Calculated properties

r²SCAN predicts that cubic Na₄Ag₃BaF₁₂ in Im3̄, no. 204 has an atomic volume of 14.0 A^3/atom.